Calculated properties

r2SCAN meta-GGA predicts that an O vacancy in an W(110)–a-Al₂O₃–W(110) sandwich containing 6.2 surplus O atoms per nm² (interface 2, a-Al₂O₃ side, 9.5 Å from the electrode's surface plane, site bonded to 3 Al, 8.8×10¹³ /cm²) (remark: one site in one model; not checked against measurements) has a formation energy at the electrode's Fermi level (against O2 molecules) of 6.09 eV, a scavenging energy to move this site's O into the electrode (negative if favourable) (between the electrode's inner atoms) of 6.46 eV and an energy to move this site's O to the nearer interface (negative if favourable) of 1.99 eV.
HSE06 hybrid DFT gives an N vacancy in a stack of monoclinic HfO2(001) between TaN(001) electrodes (4.2 Å inside the electrode from interface 1, at a site bonded to 6 Ta, 7.5×10¹³ per cm²) (remark: one site in one model; not checked against measurements) a formation energy at the electrode's Fermi level (against N2 molecules) of 1.40 eV.
HSE06 hybrid DFT gives interstitial O atom in a TiN(111)/amorphous HfO₂/TiN(111) structure with 5.2 O/nm² added (N = 8.6×10¹³ cm⁻², 1.3 Å from the electrode's outermost plane at interface 1) (remark: one site in one model; the defect moves or rebonds away from this site; includes a wider rearrangement of the stack; run without spin; not checked against measurements) a formation energy at the electrode's Fermi level (against O2 molecules) of -5.54 eV.
r2SCAN meta-GGA gives Ti_Zr in the TiN(001)/m-ZrO₂(010)/TiN(001) stack with 5.5 excess O per nm² (within the monoclinic ZrO₂ layer, d = 10.7 Å from the electrode's outermost plane, interface 1, 7 O neighbours, 9.2×10¹³ cm^-2) (remark: one site in one model; not checked against measurements) a formation energy at the electrode's Fermi level (against hcp Ti and hcp Zr) of 1.68 eV.